Simulation summary

ordered Ge$_{0.5}$Si$_{0.5}$O$_{2}$ (I$\bar{4}$), -1% uniaxial strain along [001] by GGA-PBEsol → strain energy E$_{s}$ 0.261 meV atom⁻¹, σ$_{uniaxial}$ (tensile > 0) -0.460 GPa